Calculated properties

vdW-DF-C09 predicts that a (11-20)-oriented surface of hexagonal CoPdNi2 (P-6m2, No. 187) (3.8 Å slab) (remark: doubtful: it includes the strain energy of another functional's geometry) has a specific surface energy of 2.85 J m⁻².
MACE-MPA-0 (machine-learned potential) gives a (11-20)-oriented surface of rhombohedral TaCoNiSi3 (R3m, No. 160) (3.9 Å slab) a specific surface energy of 1.69 J m⁻².
r2SCAN gives a (010)-oriented surface of orthorhombic MgHg2SSe2 (Cmc2_1, No. 36) (3.6 Å slab) a specific surface energy of 0.26 J m⁻².
HSE06 predicts that the (001) surface of Sc2Zr2N3 (C2/m) (5.4 Å film) (remark: doubtful: it includes the strain energy of another functional's geometry) has a specific surface energy of 2.14 J m⁻².
r2SCAN gives a (001)-oriented surface of monoclinic TaV2N (C2/m, No. 12) (5.6 Å slab) (remark: doubtful) a specific surface energy of 3.46 J m⁻².
HISS predicts that the (010) surface of In2HfSiO7 (Cm) (8.8 Å film) (remark: doubtful: it includes the strain energy of another functional's geometry) has a specific surface energy of 1.13 J m⁻².
r2SCAN+SOC predicts that a (001)-oriented surface of orthorhombic Ti3MoC3 (Cmcm, No. 63) (10.7 Å slab) (remark: doubtful: it includes the strain energy of another functional's geometry) has a specific surface energy of 1.83 J m⁻².
MEAM (force field) predicts that a (010)-oriented surface of orthorhombic CrCo2 (Cmcm, No. 63) (6.4 Å slab) has a specific surface energy of 1.94 J m⁻².
r2SCAN gives a (110)-oriented surface of monoclinic SrSb2 (P2_1/m, No. 11) (12.7 Å slab) a specific surface energy of 0.53 J m⁻².
r2SCAN+D3(BJ) predicts that a (001)-oriented surface of tetragonal Ti4VN4 (I4/m, No. 87) (8.4 Å slab) has a specific surface energy of 2.15 J m⁻².
PBEsol gives a (010)-oriented surface of monoclinic AgGa2Al3 (C2/m, No. 12) (4.3 Å slab) a specific surface energy of 0.98 J m⁻².
HSE06 predicts that a (110)-oriented surface of cubic manganese aluminum (MnAl) (Pm-3m, No. 221) (18.5 Å slab) (remark: doubtful: it includes the strain energy of another functional's geometry) has a specific surface energy of 1.08 J m⁻².
PBEsol predicts that the (11-20) surface of Ba3SrPt3 (R-3) (9.3 Å film) has a specific surface energy of 0.59 J m⁻².
r2SCAN predicts that a (100)-oriented surface of tetragonal SrRuRhP2 (I-4m2, No. 119) (7.9 Å slab) has a specific surface energy of 1.45 J m⁻².
r2SCAN predicts that the (11-20) surface of SrTiSn3 (P63/mmc) (3.5 Å film) has a specific surface energy of 1.10 J m⁻².
MACE-MPA-0 (machine-learned potential) predicts that a (010)-oriented surface of monoclinic Hf2NbWC4 (C2/m, No. 12) (7.9 Å slab) has a specific surface energy of 2.65 J m⁻².
PET-OMAD-S (machine-learned potential) gives a (11-20)-oriented surface of rhombohedral In3AlP4 (R-3m, No. 166) (5.7 Å slab) a specific surface energy of 0.87 J m⁻².
HSE06 predicts that a (001)-oriented surface of monoclinic VTaO4 (P2_1/c, No. 14) (10.0 Å slab) has a specific surface energy of 1.39 J m⁻².
r2SCAN gives a (10-10)-oriented surface of rhombohedral PdNiCu2 (R-3m, No. 166) (6.0 Å slab) (remark: doubtful) a specific surface energy of 1.80 J m⁻².
HSE06 gives a (110)-oriented surface of cubic Fr2ScInCl6 (Fm-3m, No. 225) (15.4 Å slab) a specific surface energy of 0.10 J m⁻².
HSE06 gives a (001)-oriented surface of monoclinic hafnium(IV) nitride (Hf3N4) (C2/m, No. 12) (10.8 Å slab) a specific surface energy of 1.40 J m⁻².
HSE06 predicts that a (001)-oriented surface of tetragonal YCu4P2 (P4_2/mnm, No. 136) (7.5 Å slab) (remark: doubtful: it includes the strain energy of another functional's geometry) has a specific surface energy of 1.22 J m⁻².
PBEsol predicts that a (11-20)-oriented surface of rhombohedral La3P2 (R-3m, No. 166) (6.2 Å slab) has a specific surface energy of 1.03 J m⁻².
r2SCAN+D3(BJ)+SOC predicts that the (110) surface of HfTiCu (I4mm) (8.6 Å film) (remark: doubtful: it includes the strain energy of another functional's geometry) has a specific surface energy of 2.47 J m⁻².